First-principles data

Ra₂PoSe₂ (I4/mmm, No. 139) was studied in r2SCAN+rVV10, where its effective hole mass parallel to the ab plane equals 0.46 m₀ and its m_h* along c equals 3.2 m₀. Rb₂PtF₆ (rubidium hexafluoroplatinate(IV)) (P3̄m1, No. 164) was studied in DFT (r2SCAN), where its effective hole mass parallel to the ab plane equals 15 m₀ and its m_h* along c equals 6.8 m₀. AgBr2Cl6 (C2/c) was studied in r2SCAN+rVV10, where its hole effective mass along b equals 4.7 m₀, its hole effective mass along a direction 19° from [101] equals 7.6 m₀ and its hole effective mass along a direction 22° from [101̄] equals 9.1 m₀. Within r2SCAN+U, Li₃Co(BO₃)₂ (P1̄, No. 2) is found to have a hole effective mass at 9° from the normal to the bc plane of 10 m₀ and a hole effective mass along a direction 16° from [011̄] of 43 m₀. Na₃SiH₇ (C2/m, No. 12) was studied in DFT (r2SCAN), where its hole effective mass along a direction 2° from [101] equals 1.2 m₀, its hole effective mass along b equals 1.8 m₀ and its hole effective mass along a direction 15° from [101̄] equals 1.9 m₀. CsSBr2 (C2) was studied in r2SCAN+rVV10, where its hole effective mass along a direction 5° from [101̄] equals 1.2 m₀, its hole effective mass along b equals 5.5 m₀ and its hole effective mass at 23° from the normal to the bc plane equals 6.2 m₀. Within DFT (r2SCAN), CsAsP₂O₈ (P3̄, No. 147) is found to have an effective hole mass parallel to the ab plane of 5.2 m₀ and a m_h* along c of 2.6 m₀. Within DFT (r2SCAN), Cs2Pt(CN)4Br2 (C2/c) is found to have a hole effective mass along b of 2.8 m₀ and a m_h* along c of 6.0 m₀.